Simulation summary

ordered In0.875Al0.125As (F-43m), As_Al / r²SCAN+rVV10 with HSE06 band edges (remark: further charges may be stable) / free-to-bound emission linewidth at 300 K (hole capture in charge state 0): 0.19 eV
CuHg2BS4 (I-4), (100) surface, ending in S over S, from the bulk band edges / r2SCAN / electron affinity (EA): 4.47 eV
B2CS (I-42d), B vacancy, in the growth that favours it most / r²SCAN with HSE06 band edges / formation energy for EF in the middle of the band gap: 2.79 eV
TaVO4 (P2/c), (001) surface plane, terminated by 2 O over TaV, from the bulk band edges / r²SCAN+U / ionization energy: 5.92 eV
VFe4AlSi2 (R-3m), (0001) surface, ending in Al over Fe, from the bulk band edges / HSE06 / electron affinity (EA): 3.32 eV
Cs2U2O7 (C2/m), (001) surface plane, terminated by Cs over O / r2SCAN / displacement of surface cesium atoms away from the middle of the slab: -0.29 angstrom
BaRe2O8·H2O (P-1), (001) surface plane, terminated by O over O, O and Re, from the bulk band edges / HSE06 / electron affinity (EA): 2.95 eV
CaAg2O4 (I41/a), C on O's site / r²SCAN with HSE06 band edges / unpaired electron count at charge +1: 1 / unpaired electron count at charge 0: 0.00